1. L10 NiFe, (001) in-plane biaxial strain of +1%: EAM (force field) strain energy 0.987 meV atom⁻¹, average in-plane stress (σ_xx + σ_yy)/2 (tensile > 0) 1.455 GPa
2. Pt2PdNiGe4 (Pm), at 1.5 GPa: PW91 electronic density of states near the Fermi level (within about 0.2 eV) 0.305 states/eV per atom
3. Ga2Al2N3Sb (Pm): PBEsol atomic volume 14 A^3/atom
4. MoS2, atomically thin sheet: revTPSS lowest ω_opt(Γ) (< 0 if imaginary) 282.8 cm^-1
5. Zn2SSe (R3m), under uniaxial strain of +2.25% in the [1-100] direction: HSE06@PBE calculated minimum direct band gap 2.261 eV
6. BaSrZr2O6 (Fmm2): rigid-ion Morse (force field) (remark: doubtful: the cells may differ in a second way, such as a distortion that only some of them made, so their differences needn't come from the stated change) energy relative to the Pmm2 ordering 0.760 meV atom⁻¹
7. Ag2IBr (Imma): LDA (remark: doubtful: it includes the strain energy of another functional's geometry) energy relative to the P4/nmm ordering -2.874 meV atom⁻¹
8. Fe2PBi (P-6m2), at a pressure of 2.5 GPa: PBE (remark: doubtful) a-axis lattice constant 3.280 angstrom, cell parameter along the c axis 6.596 angstrom, calculated density 9.501 g/cc, shortest center-to-vertex distance in the Bi coordination polyhedron 2.780 angstrom, longest Bi–neighbour distance in the first coordination sphere 2.780 angstrom, relative volume change -2.531 %
9. YScAl2N4 (R-3m): PET-OMAD-S+D3(BJ) (machine-learned potential) bulk elastic modulus 217 GPa
10. Ta5Mo3 (R32): EAM (force field) stiffness matrix element C44 102.9 GPa, isotropic Poisson ratio (VRH) 0.330, v_L (polycrystal) 4.766 km s⁻¹, transverse sound velocity v_t of the polycrystalline aggregate 2.399 km s⁻¹, elastic Debye temperature θ_D 309.4 K
11. TaNb2CN2 (Immm), (001) in-plane biaxial strain of -1.5%: PBEsol electronic density of states near the Fermi level (within about 0.2 eV) 0.416 states/eV per atom, strain energy 9.557 meV atom⁻¹, average in-plane stress (σ_xx + σ_yy)/2 (tensile > 0) -9.533 GPa
12. TaRuC2 (P-6): rSCAN electronic density of states near the Fermi level (within about 0.4 eV) 0.436 states/eV per atom
13. PtSe2, sheet: PBE a-axis lattice constant 3.747 angstrom, average distance from each atom to its closest neighbor 2.528 angstrom, thickness d from the bottommost to the topmost atom 2.617 angstrom
14. SnO2 (P3121), -0.5% biaxial strain in the (10-10) plane: PBE (remark: doubtful) directional harmonic mean hole mass ⟨1/m_h*⟩⁻¹ 7.690 m_e
15. AgMgAuSn (F-43m), at a pressure of 4.5 GPa: PBEsol atomic volume 18 A^3/atom
16. stannite-type Cu2FeGeSe4, keeping the Cu2FeSnSe4 lattice: r2SCAN+rVV10 largest atomic spin magnetic moment 3.353 μB